crystal, system, functional, average distance from each atom to its closest neighbor [Å], separation of the outermost nuclei along the surface normal [Å], lattice parameter a [Å], mean distance d_avg of the 3 nearest atoms from the Bi site [Å]
InBiSTe₂, 2D slab, PBE, 2.894, 6.954, 4.249, 2.778